MgZnSSe [P3m1] by LDA → me* 0.17 mₑ
InGaO₃ [R-3], +1.6% biaxial strain in the (0001) plane by PBEsol → me* 0.17 mₑ
HfSSe [C2/m], +3.6% shear strain between [010] and [100] by PBE+D3(BJ) → me* 0.41 mₑ
14H-SiC, +1.5% biaxial strain in the (10-10) plane, other dimensions held by r²SCAN → me* 0.46 mₑ; vs measured: unstrained SiC (phase not stated): electron mass 0.6 m_e (mean value)
In₂GaP₃ [Cc] by r²SCAN → me* 0.11 mₑ
Pb2TiSnO6 [Pmm2] by PBE → me* 0.60 mₑ
GaAl₆N₇ [R3m], at 10 GPa by PBE+D3 → me* 0.38 mₑ
W2SSe3, sheet by PBEsol (remark: doubtful) → me* 0.46 mₑ
CsRbSiBrI₅ [Imm2] by r²SCAN → me* 0.33 mₑ
ordered Hf₀.₅Zr₀.₅Cl₄ [P-1], -3.6% biaxial strain in the (100) plane, other dimensions held by PBE+D3(BJ) → me* 2.92 mₑ
MgPbO2 [P4mm] by LAK → me* 0.54 mₑ
InCu7O4 [P2/m] by PBE (remark: doubtful: the gap is so narrow that the bands may be inverted) → me* 0.20 mₑ
PtZnO₂ [P4/nmm] by rev-vdW-DF2 (remark: doubtful) → me* 0.20 mₑ
AgCuBr₂ [R3m], +2.25% uniaxial strain along [0001] by GFN1-xTB (tight binding) → me* 0.53 mₑ
ordered Ge₀.₁₂₅Si₀.₈₇₅C [P3m1], +1.5% uniaxial strain along [0001] by PBEsol → me* 0.35 mₑ
GaAl5As6 [Pmm2] by PBEsol (remark: doubtful) → me* 0.34 mₑ
ZnInAlO₄ [Imma] by PBEsol → me* 0.25 mₑ
BSb [F-43m] by r2SCAN+rVV10 → me* 0.32 mₑ
Zr₂SnPtS₈ [C2/c] by PBE → me* 0.73 mₑ
beta-Mg₃As₂, +2% biaxial strain in the (10-10) plane, other dimensions held by revTPSS → me* 0.09 mₑ
HfSi₂O₆ [C222], -2.4% biaxial strain in the (100) plane by PBEsol → me* 0.56 mₑ
ordered AlSe₀.₆₂₅S₀.₃₇₅ [Cm] by PBE+D3(BJ) (remark: doubtful) → me* 0.49 mₑ
ordered Sn₀.₁₂₅Ge₀.₁₂₅Si₀.₇₅O₂ [C2], -2% biaxial strain in the (010) plane by PBEsol → me* 0.75 mₑ
ordered In₀.₂₅Ga₀.₇₅N [Pm] by PBEsol → me* 0.12 mₑ